We ran r²SCAN on a sheet of BaIn2Te4 (on the lattice of BaBi2Te4) and found that its ionisation energy is 6.10 eV.

We ran revPBE on a 2D form of Ga2Te2Se and found that its ionisation energy is 4.52 eV.